Computed values

| Formula | Space group | Method | Result |
|---|---|---|---|
| C10H10Cl5FeN2 | #40 | r2SCAN+rVV10 | first-neighbor distance r(N–H) 1.03 Å; first-neighbor distance r(H–C) 1.08 Å; C–C nearest-neighbor distance 1.38 Å; first-neighbor distance r(Fe–Cl) 2.24 Å; first-neighbor distance r(H–Cl) 2.39 Å |
| Ga4Ni4Sr3 | #217 | DFT-r2SCAN | mean net atomic charge of Sr from Bader analysis 1.30 e; mean net atomic charge of Ni from Bader analysis -0.56 e; mean net atomic charge of Ga from Bader analysis -0.41 e |